DFT results

DFT-r2SCAN predicts that the (101) surface of BaInBi in Pnma has a non-dissociative H₂O adsorption energy with the r2SCAN functional of -0.76 eV.
DFT-r2SCAN gives the (100) surface of BaCdSn₃ in #107 a non-dissociative H₂O adsorption energy with the r2SCAN functional of -0.64 eV.
DFT-r2SCAN predicts that the (111) surface of epsilon-Cu₁₅Si₄ has a non-dissociative H₂O adsorption energy with the r2SCAN functional of -0.63 eV.
DFT-r2SCAN predicts that the (112) surface of LaNi₂Si₂ in #139 has a non-dissociative H₂O adsorption energy with the r2SCAN functional of -0.88 eV.
DFT-r2SCAN predicts that the (0001) surface of InSn₆Te₈ in #148 has a non-dissociative H₂O adsorption energy with the r2SCAN functional of -0.28 eV.
DFT-r2SCAN gives the (111) surface of Au₃Zn in #221 a non-dissociative H₂O adsorption energy with the r2SCAN functional of -0.47 eV.
DFT-r2SCAN predicts that the (131) surface of B₃FeNb in #63 has a non-dissociative H₂O adsorption energy with the r2SCAN functional of -0.80 eV.
DFT-r2SCAN gives the (0001) surface of Pd12Cu6Ga in R-3 a non-dissociative H₂O adsorption energy with the r2SCAN functional of -0.40 eV.
DFT-r2SCAN gives the (100) surface of Mg2Ru5B4 in Pbam a non-dissociative H₂O adsorption energy with the r2SCAN functional of -0.90 eV.
DFT-r2SCAN predicts that the (001) surface of Fe₃GeNi₁₂ in #123 has a non-dissociative H₂O adsorption energy with the r2SCAN functional of -0.47 eV.
DFT-r2SCAN gives the (01-12) surface of Zr3N2 in R-3c a non-dissociative H₂O adsorption energy with the r2SCAN functional of -1.00 eV.
DFT-r2SCAN predicts that the (101) surface of Ir₃La₂Pb₅ in #72 has a non-dissociative H₂O adsorption energy with the r2SCAN functional of -0.77 eV.